PBE run on ordered In0.5Al0.5N [P3m1] finished: volume = 13.3 Å³/atom
PBE run on RuWC2 [P3m1] (remark: without LO-TO splitting) finished: highest zone-center phonon = 707 cm-1
vdW-DF-cx run on LiCuZr4Sb6 [I-42m], -2% uniaxial strain along [110] finished: volume = 22.3 Å³/atom
MACE-MPA-0 (machine-learned potential) run on Zn3PAs [Pmm2] finished: bulk modulus = 65 GPa
PBEsol run on CaMnO3 [Pm-3m] finished: largest spin moment on one atom = 2.173 μB [observed: CaMnO3 (perovskite, Pnma): ordered moment = 2.7 μB (for Mn, 97% of Mn as Mn4+)]
PW91 run on Ni3In [Pm-3m] finished: magnetic moment = 0.15 μB/atom
PBE run on ScCu2InO4 [P-3m1], biaxially strained by -1% in the (0001) plane finished: volume = 13.6 Å³/atom
PBE run on RbVCl3 [P63/mmc], +2.25% biaxial strain in the (0001) plane, other dimensions held finished: mean distance to the nearest neighbour = 2.729 Å, shortest distance from Rb to its first shell of neighbours = 3.655 Å, longest distance from Rb to its first shell of neighbours = 3.857 Å
PBE run on RhCo [P-3m1] finished: magnetic moment = 0.97 μB/atom
PET-OMAD-S (machine-learned potential) run on GeSi2 [I-4m2], uniaxially strained by -2% along [001] finished: volume = 20.6 Å³/atom
RPBE run on PtAl2 [Fm-3m], lattice fixed to that of PtIn2 finished: density of states within about 0.2 eV of the Fermi level = 0.480 states/eV per atom, mean Fermi velocity = 8.958 10⁵ m/s
PET-OMat-S (machine-learned potential) run on ordered Cd0.5Zn0.5MoO4 [P2], biaxially strained by -0.8% in the (100) plane finished: energy relative to the unstrained cell = 0.853 meV/atom, mean in-plane stress, positive in tension = -1.412 GPa
vdW-DF-C09 run on ordered YIn0.5Ga0.5O3 [P-3m1] finished: electron effective mass = 0.22 m_e
LDA run on sodalite-type MgO finished: energy relative to the rocksalt structure = 232.8 meV/atom
PBEsol run on LiCaHfNbO6 [F-43m] (remark: doubtful) finished: hole mass (harmonic mean over directions) = 1.465 m_e
PET-OMat-S (machine-learned potential) run on ZrWB4 [P-6m2] finished: shear modulus (Hill average) = 192.0 GPa, Young's modulus (Hill average) = 459.7 GPa, elastic constant C11 = 485.8 GPa, elastic constant C12 = 100.5 GPa, elastic constant C13 = 134.8 GPa, elastic constant C33 = 578.6 GPa
PBE+D3(BJ) run on AlCl3 [C2/m], -2% biaxial strain in the (001) plane finished: computed band gap = 5.11 eV
PET-MAD-S 1.6+D3(BJ) (machine-learned potential) run on AlB5N6 [P-62m], uniaxially strained by +3% along [1-100], zero transverse strain finished: energy relative to the unstrained cell = 19.60 meV/atom, uniaxial stress, positive in tension = 21.44 GPa
PBE run on Sr2AlTaO6 [P4/mmm] (remark: doubtful) finished: electron effective mass = 0.43 m_e
PBE run on Zr3NbN4 [Imma] finished: volume = 11.8 Å³/atom
WC run on HfMo2N3 [P-6m2] finished: density of states within about 0.4 eV of the Fermi level = 0.398 states/eV per atom
SevenNet-l3i5 (machine-learned potential) run on InGaScAlO6 [R3] finished: formation energy = -2.44 eV/atom
PET-MAD-S 1.6 (machine-learned potential) run on ZrTi5 [P-6m2], uniaxially strained by +3% along [11-20], zero transverse strain finished: energy relative to the unstrained cell = 6.598 meV/atom, uniaxial stress, positive in tension = 3.979 GPa
HSEsol run on GeSb2Te4, two-dimensional crystal (remark: doubtful) finished: ionization potential = 5.34 eV